With DFT (PBEsol), we obtain for Ti3Ni2AgAl15 in Cm a density of states within about 0.4 eV of the Fermi level of 0.515 states/eV per atom and an energy of mixing from TiNiAl5 and TiAgAl5 in the R3m structure of 9.260 meV/atom. Calculations on Ru$_\text{Os}$ in CsCl-type OsSi (substitution level 1/16) with vdW-DF2 yield a density of states within about 0.4 eV of the Fermi level of 0.158 states/eV per atom. With HSE06 hybrid DFT, we obtain for V$_\text{Y}^{0}$ (next to 2 Pd and 6 Rh) in PdRh$_{5}$Y$_{6}$ in Cmmm (supercell size: 36 atoms) a density of states within about 0.4 eV of the Fermi level of 0.397 states/eV per atom. Calculations on Mo$_\text{Fe}$ (site 3 of 4) in Co$_{7}$Fe$_{4}$Pt$_{3}$ in P4mm (25% Mo-doped) with AM05 yield a density of states within about 0.4 eV of the Fermi level of 1.038 states/eV per atom, a spin polarisation near the Fermi level of -42.69 %, a net spin moment of the cell of 19.97 μB and a largest spin moment on one atom of 2.649 μB. With DFT (PBEsol), we obtain for Fe$_{3}$Mn$_{3}$Ni in R3m (remark: doubtful) a density of states within about 0.4 eV of the Fermi level of 1.205 states/eV per atom, a spin polarisation near the Fermi level of 14.64 % and a largest spin moment on one atom of 2.297 μB. With r2SCAN meta-GGA, we obtain for O$_\text{S}$ in BiRhS$_{2}$ in R$\bar{3}$m (substitution level 1/14) a density of states within about 0.4 eV of the Fermi level of 0.192 states/eV per atom. Calculations on V$_\text{Se}^{0}$ (site 1 of 5) in NbS$_{3}$Se$_{5}$W$_{3}$ in Pm (supercell size: 24 atoms) with GFN1-xTB (tight binding) (remark: doubtful: the average over energy may be far from the value at the Fermi level itself, and can even change the other way) yield a density of states within about 0.4 eV of the Fermi level of 0.194 states/eV per atom. Calculations on Bi substituting for Sn (4-fold site) in La2Rh4GaSn3 in C222 (1 in 9) with r2SCAN meta-GGA yield a density of states within about 0.4 eV of the Fermi level of 0.640 states/eV per atom. With r2SCAN meta-GGA, we obtain for Co$_\text{Ni}$ in Ni$_{2}$Ti$_{3}$Zr$_{2}$ in C2/m (substitution level 1/8) a density of states within about 0.4 eV of the Fermi level of 1.020 states/eV per atom. Calculations on Cl$_\text{S}$ in FeRh$_{2}$S$_{4}$ in I4$_{1}$/amd (substitution level 1/16) with WC (remark: doubtful) yield a density of states within about 0.4 eV of the Fermi level of 0.546 states/eV per atom and a largest spin moment on one atom of 1.791 μB. With r2SCAN+SOC, we obtain for a neutral Nb vacancy in NbAu2Zn3 in P4/mmm (24-atom cell) a density of states within about 0.4 eV of the Fermi level of 0.441 states/eV per atom. With r2SCAN+SOC, we obtain for B substituting for Ge (site 4 of 4) in Sn5Ge7 in P-4m2 (1 in 14) a density of states within about 0.4 eV of the Fermi level of 0.127 states/eV per atom.